Computed values

| formula | symmetry | case | method | remark | result | lab value |
|---|---|---|---|---|---|---|
| trigonal ZnBeSe2 | P3m1, No. 156 | +3% shear strain between [0001] and [11-20] | PET-OMat-S+D3(BJ) (machine-learned potential) | without LO-TO splitting | highest-frequency Γ mode without LO–TO splitting 517 cm^-1 | - |
| SnSe | Fm-3m | on the lattice of SnS | revPBE | doubtful: the gap is so narrow that the bands may be crossed or inverted | calculated smallest valence-to-conduction band gap at the same k-point 0.128 eV | unstrained SnSe (Pnma): smallest direct gap 1.3 eV (bulk) |